DFT results

[HSE06 hybrid DFT] monoclinic HfO₂, C-F pair (CO–FO): total magnetization for charge state q = +4 = 1 μ_B, total magnetization for charge state q = +2 = 1 μ_B, total magnetization for charge state q = -1 = 0 μ_B